Calculated properties

## bare Ru(0001) versus amorphous Al2O3 with 7.2 OH per nm², initial uptake of tricarbonyl(trimethylenemethane)ruthenium after the inhibitor (dimethylamino)trimethylsilane (100 Pa; a full layer wherever it stays), precursor at 10 Pa
transition-state theory on optB88-vdW//r2SCAN+rVV10 (no better than guessing on published processes) results
remark: r2SCAN+rVV10 missed its lab check on sticking probabilities; first steps on ideal surfaces, not a film's selectivity; one patch of a glass that a learned potential made; the limits are for a further step that takes 1 s or no time; the slab has a lower form; this approach missed its lab check on selectivity; uptake on Ru(0001) is rough
lower bound on log10(r_uptake on Ru(0001) / r_uptake on Al2O3) at 150 °C: 14.4
upper limit of log10(R_Ru(0001)/R_Al2O3) for uptake at 150 °C: 18.2